Simulation summary

1. EtOH adsorbed on Pt(111), with a quarter layer of O in fcc hollows (2×2), molecularly adsorbed at 0.94 per nm²: r²SCAN+rVV10 length of the shortest adsorbate-to-surface O-Pt bond 2.29 Å, shortest hydrogen-to-acceptor distance, O-H···O, with the H from the adsorbate 2.12 Å, largest change in d(C–O) from the free to the adsorbed molecule 0.030 Å, largest change in d(O–H) from the free to the adsorbed molecule 0.010 Å